{"compound": "orthorhombic AlPt2Hf2Sb", "space_group": "#43", "method": "AK13", "computed width of the largest electronic gap close to EF [eV]": 1.252, "computed E_LUMO − E_HOMO [eV]": 1.252}
{"compound": "monoclinic SnGe5Te6", "space_group": "#6", "system": "C dopant on a Ge site (site 3 of 3), 1 in 10", "method": "r²SCAN", "substitution energy [eV]": 4.14}
{"compound": "trigonal SnZrScC", "space_group": "#164", "system": "Nb dopant on a Sc site, 1 in 8", "method": "PBEsol", "remark": "doubtful: the average over energy may be far from the value at the Fermi level itself, and can even change the other way", "DOS near EF (about ±0.4 eV) [states/eV per atom]": 0.405}
{"compound": "corundum-type Ti2O3", "space_group": "R-3c", "system": "Cu substituting for Ti, 1 in 16", "method": "MACE-MPA-0 (machine-learned potential)", "substitution energy [eV]": 3.12}